When the (010) surface of B2MoSc in Amm2 (6.5 Å thin film) is calculated with DFT-PBEsol, the electron work function is 3.7 eV. When the (110) surface of Ir5MgMo4 in P4/mmm (7.8 Å thin film) is calculated with DFT-r2SCAN, the electron work function is 4.7 eV. We ran r2SCAN+rVV10 on the (110) surface of NiTi4Zn in P4/mmm (8.4 Å thin film) and found that its electron work function is 4.1 eV. We ran DFT-r2SCAN on the (10-10) surface of FeSc6Se2 in P-62m (19.0 Å thin film) and found that its electron work function is 3.1 eV. We ran WC on the (100) surface of Ag5Sn in Cmmm (4.2 Å film) and found that its electron work function is 4.1 eV. We ran DFT-PBEsol on the (10-10) surface of Au2CaIn in P63/mmc (4.1 Å thin film) (remark: doubtful) and found that its electron work function is 3.6 eV. When the (001) surface of SrAgCrTe3 in P21/m (9.4 Å film) is calculated with BEEF-vdW (remark: doubtful), the electron work function is 5.3 eV. We ran TM on the (001) surface of Ag4Al3 in I4/mmm (13.9 Å film) and found that its electron work function is 4.7 eV. When the (001) surface of GaMgSc in Pnma (8.3 Å thin film) is calculated with DFT-PBEsol, the electron work function is 4.0 eV. We ran HISS on the (0001) surface of In3Mg4 in P63/m (10.6 Å thin film) and found that its electron work function is 3.8 eV. We ran DFT-HSE06 on the (100) surface of CsCo2P2 in I4/mmm (3.6 Å film) (remark: doubtful) and found that its electron work function is 4.0 eV. We ran MVS on the (110) surface of Ca3Ir2B in C2/c (12.2 Å film) and found that its electron work function is 2.9 eV. When the (010) surface of Al6Co5Cu in Cmmm (6.1 Å thin film) is calculated with DFT-r2SCAN (remark: doubtful), the electron work function is 4.7 eV. We ran r2SCAN+rVV10 on the (110) surface of IrNiSi in F-43m (7.7 Å thin film) and found that its electron work function is 5.1 eV. We ran DFT-r2SCAN on the (100) surface of GeMg2PtSr in I4mm (8.8 Å thin film) and found that its electron work function is 3.4 eV. When a (100) thin film of AgPt2Zn2 (≈7-Å-thick layer with the outermost Pt substituted by Pd, indices in the ordered crystal's lattice basis) is calculated with MVS, the electron work function is 4.4 eV. We ran DFT-HSE06 on the (100) surface of ordered Hf0.5Zr0.5N in Pmmn (14.1 Å thin film) and found that its electron work function is 3.9 eV. When the (101) surface of Ga4TbTi2 in I4/mmm (8.4 Å thin film) is calculated with DFT-r2SCAN (remark: doubtful: the cell isn't fully relaxed), the electron work function is 4.4 eV. We ran DFT-PBEsol on the (001) surface of AuSiY in Pnma (3.9 Å thin film) and found that its electron work function is 2.9 eV. When a freestanding sheet of Cl6Cu2Mo in R3 (2 monolayers) is calculated with MS0, the electron work function is 6.0 eV. When the (110) surface of Zr3NbCu2 in P4/mmm (9.3 Å film) is calculated with r2SCAN+D3(BJ)-ATM, the electron work function is 3.9 eV. We ran r2SCAN+SOC on the (001) surface of Y2GaTe in Cmcm (4.1 Å film) and found that its electron work function is 2.9 eV. We ran DFT-HSE06 on a (10-11) thin film of B2V (thickness t ≈ 8 Å) and found that its electron work function is 4.5 eV. We ran vdW-DF2 on a (001) thin film of InLaZn2 (≈8-Å-thick layer with the outermost In substituted by Al, indices in the ordered crystal's lattice basis) and found that its electron work function is 3.0 eV. We ran vdW-DF-cx on the (10-10) surface of In3Sb2 in P-3m1 (17.0 Å thin film) and found that its electron work function is 4.2 eV. We ran LDA+U on the (100) surface of CuOPU in P4/nmm (3.7 Å thin film) and found that its electron work function is 4.2 eV. When the (100) surface of GeS4Sc5 in I4/m (8.2 Å thin film) is calculated with WC, the electron work function is 3.2 eV. We ran vdW-DF-C09 on the (010) surface of C2Ca2Ni in P-3m1 (6.6 Å thin film) and found that its electron work function is 2.2 eV. When the (100) surface of tetragonal Heusler CoRh2Sb (7.9 Å thin film) is calculated with DFT-PBEsol, the electron work function is 4.7 eV. We ran DFT (LDA) on the (100) surface of B2CoMo2 in Immm (6.3 Å thin film) and found that its electron work function is 4.5 eV. When the (110) surface of AgAuCuPd in P4mm (8.1 Å thin film) is calculated with DFT-r2SCAN, the electron work function is 4.7 eV. When the (110) surface of MgMoZr2 in P4/mmm (4.8 Å thin film) is calculated with DFT-HSE06, the electron work function is 3.8 eV.